Calculated properties

MoO2F2 + HCHO → Mo(HCOO)(OH)F2 addition transition state in the gas phase, step 1 of the 2-step singlet mechanism / ωB97X-D3(BJ) / O–C Mayer BO (additional inter-reactant bond) 0.36 / overall charge on the first reactant's atoms by Hirshfeld (stockholder) partitioning -0.05 e